Simulation summary

As1 La1 Ni1 Rh1 Sn1 (1 0 0) (space group P4/nmm), t_film = 8.6 Å; HSE06; near-Fermi-level density of states (DOS, window half-width ≈ 0.2 eV): 0.518 states/eV per atom
Mg1 Rh5 Ti4 (space group P4/mmm); r²SCAN+SOC; near-Fermi-level density of states (DOS, window half-width ≈ 0.2 eV): 0.913 states/eV per atom
Co1 Cr1 Ti2 (space group P4/mmm); PBEsol; near-Fermi-level density of states (DOS, window half-width ≈ 0.2 eV): 0.912 states/eV per atom; ⟨v_F⟩: 2.668 10⁵ m/s; polycrystalline shear modulus in the Voigt-Reuss-Hill approximation: 72.97 GPa; E_VRH: 194.0 GPa; elastic tensor component C11: 286.4 GPa; elastic tensor component C12: 162.1 GPa
V3Ni2 (space group I4/mmm), (101) surface, 9.9 Å film; SCAN+rVV10; near-Fermi-level density of states (DOS, window half-width ≈ 0.2 eV): 1.169 states/eV per atom
Pt6Zn8Al (space group R-3), (0001) surface, 10.3 Å film; HSE06; near-Fermi-level density of states (DOS, window half-width ≈ 0.2 eV): 0.319 states/eV per atom
Au1 Pd4 Sn1 (space group C2/m); r²SCAN-L; near-Fermi-level density of states (DOS, window half-width ≈ 0.2 eV): 0.399 states/eV per atom
Ag3 Pd1 (space group P6₃/mmc); optB86b-vdW; near-Fermi-level density of states (DOS, window half-width ≈ 0.2 eV): 0.295 states/eV per atom
WPt3 (space group P63/mmc), (0001) surface, 9.2 Å film; r2SCAN; near-Fermi-level density of states (DOS, window half-width ≈ 0.2 eV): 0.514 states/eV per atom
Pt1 Sr1 Zn1 (1 0 0) (space group P4/nmm), t_film = 6.5 Å; GAM; near-Fermi-level density of states (DOS, window half-width ≈ 0.2 eV): 0.287 states/eV per atom
Y5SnSe4 (space group I4/m); r2SCAN; near-Fermi-level density of states (DOS, window half-width ≈ 0.2 eV): 0.423 states/eV per atom
Nb1 W1 (0 0 1) (space group P4/nmm), t_film = 6.5 Å; r2SCAN; near-Fermi-level density of states (DOS, window half-width ≈ 0.2 eV): 1.509 states/eV per atom
Ag5 Ga4 Zn2 (1 1 0) (space group C2/m), t_film = 9.0 Å; BEEF-vdW; near-Fermi-level density of states (DOS, window half-width ≈ 0.2 eV): 0.324 states/eV per atom